DFT results

We ran r²SCAN+rVV10 on Tl3UNp2S6 [C2/m] and found that its m_e* is 1.60 mₑ.

When BaAgBiTe3 [P21/m] is calculated with r²SCAN shifted to the HSE06 gap + SOC, the refractive index n_b at 589 nm is 3.93, the refractive index at 589 nm for light polarized almost perpendicular to the bc plane is 3.87 and the n (λ = 589 nm, E at 9° to c) is 4.39.